Computed values

At the hybrid DFT (HSE06) level, CoNiSn2 in P-3m1 shows a formation energy of 0.02 eV per atom. At the TM level, AgGa4AlS8 in P-42m (remark: doubtful: the cell isn't fully relaxed) shows a formation energy of -0.73 eV per atom.